TaWMo₂Se₈ (P6̄m2), Cr_Mo, 1/6 substitution by rev-vdW-DF2 => substitution energy 0.79 eV
Pb2ZrTiO6 (R3m), In substituting for Pb (site 2 of 2), 1 in 8 by r²SCAN+rVV10 => substitution energy 1.17 eV
ordered W₀.₅Mo₀.₅O₂ (C2/m), Sb_Mo, 1/6 substitution by r²SCAN-L (remark: doubtful: it includes the strain energy of another functional's geometry) => substitution energy 3.99 eV
tetragonal FeSi₂, Al_Si, 1/36 substitution by HSE06 hybrid DFT => substitution energy -0.77 eV
Lu₃ScO₆ (R3̄), La_Sc (site 1 of 2), 1/4 substitution by r2SCAN meta-GGA (remark: doubtful: two programs disagree under PBEsol) => substitution energy 2.35 eV
CaAu₁₀Ag₂ (P1̄), Mg_Ag, 1/4 substitution by GAM (remark: doubtful: it includes the strain energy of another functional's geometry) => substitution energy -0.65 eV
TiV₈Mo₃ (P3m1), Nb_V (site 1 of 4), 1/24 substitution by HSE06 hybrid DFT => substitution energy 0.70 eV
Sr₂CaPt₇Al₂ (C2/m), Ge_Al, 1/6 substitution by r²SCAN+SOC (remark: doubtful: it includes the strain energy of another functional's geometry) => substitution energy 1.00 eV
YAG (Y3Al5O12) (Ia-3d), Sc substituting for Y, 1 in 12 by r2SCAN meta-GGA => substitution energy 0.71 eV
Sr4Au5Ge3 (Cm), Zn substituting for Au (site 4 of 5), 1 in 15 by PET-MAD-S 1.6 (machine-learned potential) => substitution energy 0.59 eV
SnTe (Pnma), Pb substituting for Sn, 1 in 16 by r²SCAN+rVV10 => substitution energy -0.33 eV
Mn₂CoO₆, Tc_Mn in a sheet, 1/8 substitution by DFT (PBEsol) => substitution energy 0.97 eV
HfTaNi6 (P-6m2), Al substituting for Ni (site 1 of 2), 1 in 18 by PET-OMat-S (machine-learned potential) => substitution energy 0.35 eV
orthorhombic LaTiO3 (Pnma), Sr substituting for La, 1 in 8 by r2SCAN meta-GGA => substitution energy -0.30 eV
Ba₃Al₅ (P6₃/mmc), In_Al (3-fold site), 1/20 substitution by DFT (PBEsol) => substitution energy -0.42 eV
Sc₂Mn₃Al (R3̄m), Lu_Sc, 1/8 substitution by r2SCAN meta-GGA => substitution energy 0.35 eV
chalcopyrite AgInS₂ (I4̄2d), Ta_In, 1/8 substitution by PET-OMat-S (machine-learned potential) => substitution energy 0.57 eV
cubic BaMoO₃, Ag_Mo, 1/8 substitution by r2SCAN meta-GGA (remark: doubtful) => substitution energy 3.88 eV
ScRh₂Ni (P4/mmm), Fe_Rh, 1/16 substitution by HSE06 hybrid DFT (remark: doubtful: it includes the strain energy of another functional's geometry) => substitution energy -2.12 eV
NaAuGe (Imm2), Zn_Au, 1/8 substitution by vdW-DF2 (remark: doubtful: it includes the strain energy of another functional's geometry) => substitution energy 0.31 eV
Sc₂Ni₆B (Fm3̄m), C_B, 1/4 substitution by HSE06 hybrid DFT => substitution energy 1.09 eV
Ba₂LuTaO₆ (Fm3̄m), W_Ta, 1/4 substitution by DFT (PBEsol) (remark: doubtful) => substitution energy 3.26 eV
InAl₅As₂Sb₄ (P3m1), Sn_Sb (site 3 of 4), 1/12 substitution by r2SCAN meta-GGA (remark: doubtful) => substitution energy 1.23 eV
Ni₅Si₃ (P6₃/mcm), vanadium replacing Ni (8-fold site), 1/20 substitution by DFT (PBEsol) => substitution energy 0.72 eV